RbAlMo2O8 (rubidium aluminium molybdate) (space group P-3m1) | r2SCAN | ΔEf -2.44 eV atom⁻¹
NH4V3O8 (space group P21/m) | r²SCAN+rVV10 | ΔEf -1.89 eV atom⁻¹
SnScCsI6 (space group P312) | r²SCAN+rVV10 | ΔEf -1.18 eV atom⁻¹
IrTi4Hf (space group C2/m) | r2SCAN | ΔEf -0.41 eV atom⁻¹
NiSr (space group P63/mmc) | r²SCAN+rVV10 | ΔEf -0.01 eV atom⁻¹
NO2PF6 (space group Cmmm) | r²SCAN+rVV10 | ΔEf -1.99 eV atom⁻¹
AlIr4B3 (space group Pmmm) | r2SCAN | ΔEf -0.39 eV atom⁻¹
ZnAuCuMg3Y3 (space group P-6) | r2SCAN | ΔEf -0.42 eV atom⁻¹